| Compound | System | Theory | Remark | Result |
|---|---|---|---|---|
| reaction of adsorbed Ru(CH3CH(CH2)CH3)Cl3 with adsorbed H to give adsorbed RuCl3 and CH3CH(CH3)CH3 on Al-terminated RuAl(100) | - | optB88-vdW//rev-vdW-DF2 | this method puts whole depositions too far uphill; a bond is so stretched that an adsorbate may be little more than its pieces | reaction energy (each species adsorbed separately) 0.20 eV |
| reaction Ru(tmm)(CO)3* → Ru(tmm)(CO)2* + CO* on Ru(10-15) | tmm: trimethylenemethane | rev-vdW-DF2 | this method puts whole depositions too far uphill | reaction energy (each species adsorbed separately) -1.01 eV |
| surface reaction CH2CC(ads) + O(ads) → CHCC(ads) + OH(ads) on Ir(211) | - | optB88-vdW//rev-vdW-DF2 | not checked against measurements | reaction energy (each species adsorbed separately) 0.67 eV |
| the reaction Zn(iPr-amd)* → Zn* + iPr-amd* on Co(0001) | iPr-amd: N,N'-diisopropylacetamidinate | RPBE//rev-vdW-DF2 | this method puts whole depositions too far uphill | reaction energy (each species adsorbed separately) -0.06 eV |
| Ti(NH2)Br3* → Ti(NH)Br3* + H* on N/Ti-terminated TiN(100) | - | r2SCAN+rVV10//rev-vdW-DF2 | this method puts whole depositions too far uphill | reaction energy (each species adsorbed separately) 0.67 eV |
| AlH(CH3)2* + TiCl4* → AlH(CH3)2Cl* + TiCl3* on Al3Ti(110) (Al termination) | - | optB88-vdW//rev-vdW-DF2 | this method puts whole depositions too far uphill | reaction energy (each species adsorbed separately) 0.29 eV |
| loss of one Cl atom from adsorbed MoCl5 to the Mo(110) surface, leaving MoCl4* and Cl*, at a boron precoverage of 23.2 atoms per nm² | 1.12 nm² cell | RPBE//rev-vdW-DF2 | this method puts whole depositions too far uphill; an adsorbed state may be short-lived | reaction energy (each species adsorbed separately) -2.49 eV |
| bare Si0.5Ge0.5(100), with buckled dimers (p(2×2)) | etch step (*Ge)2(*SiBr)GeBr → (*Ge)2GeBr2 + *Si (Br moving from its neighbour; once the site has reacted with 1 Br2), 1.22 nm² cell | HSE06-D3(BJ)//r2SCAN+rVV10 | not checked against measurements; one random arrangement of the alloy; other bonds change too; the product isn't quite the equation's | reaction energy 0.35 eV |
| amorphous HfO2 with 6.7 OH/nm² | reaction O-H* + HfCp(NMe2)3 → O-Hf(C5H5)(NMe2)2* + HNMe2 (HfCp(NMe2)3 = (cyclopentadienyl)tris(dimethylamido)hafnium) at a full inhibitor layer of trichloro(propyl)silane (bound by Si(nPr)Cl3 + H* → SiC3H7Cl2* + HCl; 2.5 per nm²), less one molecule per cell,, 1.19 nm² cell | r2SCAN+rVV10 | not checked against measurements; a surface atom is drawn up, over an unknown barrier; one patch of a glass that a learned potential made | reaction energy (from the separated reactants to the adsorbed products) -0.55 eV; reaction energy (from the separated reactants to the separated products) 0.04 eV |
| Zn2SiO4 in the amorphous state | reaction Si-O + H2O → Si-OH + H-O of one molecule with one Si-O bond, at one 1.62 Å bond picked for a low transition state, with the attacked Si bonded to 4 O, and the leaving O to 1 Si and 2 Zn at angles of 95° and 142° to the bond | r2SCAN+rVV10 | this method missed its lab check on reaction energies; a learned potential made the glass; other bonds change too; the search is unsure in glasses with a metal; the attacked bond doesn't fully break; includes a lasting rearrangement of the glass | reaction energy (from the free gas and the empty glass, negative if favourable) -0.49 eV |
| Ge(001)-(2×1) with all other surface sites capped by H | reaction GeH3* → GeH* + H2(g) (elimination from an adsorbed fragment; the group's H leaves with one of its own H atoms) at the two atoms of one dimer (Ge-GeH3 and Ge-H), 2.56 nm² cell | ωB97M-V//r2SCAN+rVV10 | not checked against measurements; the surface rearranged as it relaxed | reaction energy (to the separated products) 1.35 eV; reaction energy (to the adsorbed products, before desorption) 1.30 eV; desorption energy of the gaseous product 0.05 eV |
| the reaction Si2H6* + F* → SiH3SiH2* + HF* on Si-terminated hexagonal MoSi2(10-11) | - | rev-vdW-DF2 | not checked against measurements; a bond is so stretched that an adsorbate may be little more than its pieces | reaction energy (each species adsorbed separately) 0.28 eV |
| the reaction Ti(C6H6)* → Ti* + C6H6* on Si-terminated C49-TiSi2(021) (axes a < c < b) | - | r2SCAN+rVV10//rev-vdW-DF2 | this method puts whole depositions too far uphill | reaction energy (each species adsorbed separately) 1.82 eV |
| bare W(110) | reaction Mo(cht)(CO)3 → C10H7MoO3* + H* (by C-H scission; Mo(cht)(CO)3 = tricarbonyl(cycloheptatriene)molybdenum), 1.13 nm² cell | r2SCAN+rVV10 | not checked against measurements | reaction energy (from the separated reactants to the adsorbed products, with the surface annealed) -7.28 eV |
| H-terminated Si0.25Ge0.75(001)-(2×1) | reaction H* + H* → H2(g) (recombinative desorption) at the two atoms of one dimer (Si-H and Si-H), 2.51 nm² cell | HSE06-D3(BJ)//r2SCAN+rVV10 with a ωB97M-V cluster correction | not checked against measurements; one random arrangement of the alloy | reaction energy (to the separated products) 2.27 eV; reaction energy (to the adsorbed products, before desorption) 2.20 eV; desorption energy of the gaseous product 0.07 eV |
| Ti(C6H6)2 dissociation into Ti(C6H6) and C6H6 on the Al-terminated (110) surface of γ-TiAl | - | RPBE//rev-vdW-DF2 | this method puts whole depositions too far uphill; may include the slab's own magnetism | reaction energy (each species adsorbed separately) -1.40 eV |
| β-Si3N4(0001) slab capped with 6.0 NH2/nm² and 6.0 NH/nm² | etch step (*N)2HfF2 + HCl(g) → (*N)HfClF2 + *NH (HCl breaking the Hf-N back bond; once the site has reacted with 1 HF; Hf in place of the reacting Si atom; the site also has a dative bond to *NH; the site also has a dative bond to *NH2), 1.50 nm² cell | r2SCAN+rVV10 | not checked against measurements; other bonds change too | reaction energy (from the separated reactants to the product, at the best site found) -1.27 eV |
| OH-terminated α-cristobalite SiO2(101) with 4.9 OH nm⁻² as single silanols | reaction O-InMe2* + NH2 → O-InMe(CH2)* + NH3 (hydrogen abstraction by a radical; following O-H* + InMe3 → O-InMe2* + CH4; the grafted In is bonded to one O and one OH of the surface), 1.63 nm² cell | HSE06-D3(BJ)//r2SCAN+rVV10 | not checked against measurements | reaction energy (from the separated reactants to the separated products) -0.24 eV; reaction energy (from the separated reactants to the adsorbed products, before desorption) -0.47 eV; desorption energy of the gaseous product 0.23 eV |
| dissociation of adsorbed HCl into adsorbed Cl and H on Si-terminated TaSi2(10-12) | - | rev-vdW-DF2 | not checked against measurements | reaction energy (each species adsorbed separately) -1.46 eV |
| surface reaction RhF* → Rh* + F* on the Si-terminated MnP-type RhSi(011) surface (axes b < a < c) | - | r2SCAN+rVV10//rev-vdW-DF2 | this method puts whole depositions too far uphill; a bond is so stretched that an adsorbate may be little more than its pieces | reaction energy (each species adsorbed separately) -0.79 eV |
| the reaction CF3* → CF2* + F* on Rh(211) | - | RPBE//rev-vdW-DF2 | not checked against measurements | reaction energy (each species adsorbed separately) -0.73 eV |
| the reaction Hf(NH2)I4* → Hf(NH)I4* + H* on Hf/N-terminated HfN(100) | - | r2SCAN+rVV10//rev-vdW-DF2 | this method puts whole depositions too far uphill; the program warned about an electronic state | reaction energy (each species adsorbed separately) -0.48 eV |
| splitting of adsorbed Ta(NH2) into adsorbed Ta(NH) and one hydrogen adatom on the nitrogen-terminated (10-11) plane of epsilon-phase TaN | - | rev-vdW-DF2 | this method puts whole depositions too far uphill | reaction energy (each species adsorbed separately) -0.97 eV |
| bare Cu(111) slab | reaction Ru(EtCp)2 → C14H17Ru* + H* (by C-H scission; Ru(EtCp)2 = bis(ethylcyclopentadienyl)ruthenium) at a full inhibitor layer of pivalic acid (bound by tBuCOOH → C5H9O2* + ½ H2; 3.4 per nm²), 1.48 nm² cell | rev-vdW-DF2//r2SCAN+rVV10 | not checked against measurements; the inhibitors move aside, over an unknown barrier | reaction energy (from the separated reactants to the adsorbed products) 1.79 eV |